- Cs$_{2}$Te$_{3}$ (Immm), neutral Cs vacancy defect (v$_\text{Cs}$), 35-atom host supercell: r²SCAN mean outward relaxation of the nearest neighbours around the defect 0.052 angstrom, maximum atomic displacement in the host lattice 0.246 angstrom
- Au$_{2}$ZrMg$_{3}$ (Pmc2$_{1}$), neutral Mg vacancy defect (v$_\text{Mg}$) (next to 5 Au and 8 Mg), 24-atom host supercell: PBEsol mean outward relaxation of the nearest neighbours around the defect -0.064 angstrom, maximum atomic displacement in the host lattice 0.554 angstrom
- CdAs$_{2}$ (P4$_{1}$2$_{1}$2), neutral As vacancy defect (v$_\text{As}$) (site 1 of 2), 24-atom host supercell: r²SCAN mean outward relaxation of the nearest neighbours around the defect -0.027 angstrom, maximum atomic displacement in the host lattice 0.638 angstrom
- In$_{2}$Mg (I4/mmm), neutral Mg vacancy defect (v$_\text{Mg}$), 27-atom host supercell: PBEsol mean outward relaxation of the nearest neighbours around the defect -0.049 angstrom, maximum atomic displacement in the host lattice 0.051 angstrom